Computed values

We ran r²SCAN on AlAsO4 (aluminum orthoarsenate) [F-43m] and found that its computed band gap Eg is 4.95 eV.
We ran PBEsol on CaMgAgAuCd [C2221] and found that its E_f is -0.39 eV atom⁻¹.
When Tl2SeBr6 [I4/m] is calculated with r²SCAN (remark: doubtful), the harmonic mean of the directional hole effective masses is 1.528 mₑ.
When TiNbGa2 [P4/mmm] is calculated with PET-OMAD-S (machine-learned potential), the cell volume per atom is 15.5 A^3/atom.